First-principles data

SrSO2 (Aea2); r2SCAN meta-GGA (remark: doubtful: the cell and its end members may not have kept one structure); enthalpy of mixing ΔH_mix from the Aea2 end members SrS3 and SrO3 -620.8 meV per atom